γ-silicon nitride / r2SCAN+D4 / total energy with respect to the P31c structure: 135.0 meV per atom